First-principles data

Formula & Space group & Case & Method & Result \\
\hline
monoclinic Na2ScSbTe4 & P2/m, monoclinic & - & PET-OMat-S (machine-learned potential) & shear modulus (Hill average) 17.09 GPa; Young's modulus (Hill average) 42.94 GPa; Poisson's ratio (Hill average) 0.257; longitudinal speed of sound in a polycrystal 3.284 km/s; transverse speed of sound in a polycrystal 1.879 km/s; elastic Debye temperature 197.8 K \\
hexagonal Ti4GeC2P & P-6m2, hexagonal & -0.5% uniaxial strain along [11-20] & r2SCAN & volume 13.0 Å³/atom \\
hexagonal La6CuAuAl6Si4 & P-62m, hexagonal & - & PBEsol & formation energy -0.62 eV/atom \\
monoclinic Rb4TeSSe4 & Cm, monoclinic & +1.6% biaxial strain in the (100) plane & HSE06 & calculated smallest direct gap 1.787 eV \\
cubic Sr2LuFeO6 & Fm-3m, cubic & - & MACE-MPA-0+D3(BJ) (machine-learned potential) & shear modulus (Hill average) 67.80 GPa; Young's modulus (Hill average) 172.8 GPa; elastic constant C11 230.6 GPa; elastic constant C12 76.31 GPa; elastic constant C44 62.19 GPa; Poisson's ratio (Hill average) 0.275 \\
monoclinic SnGe2Se3 & P2_1/m, monoclinic & - & vdW-DF-C09 & calculated band gap 0.19 eV \\
VCu3 & Pmmn & - & r2SCAN & density 8.428 g/cm³; mean distance to the nearest neighbour 2.498 Å; lattice constant a 4.164 Å; lattice constant b 5.400 Å; lattice constant c 4.233 Å; shortest distance from Cu to another atom 2.495 Å \\
monoclinic C14H10Br2 & P2_1/c, monoclinic & at 0.5 GPa & PBEsol+D3(BJ) & calculated band gap 3.40 eV \\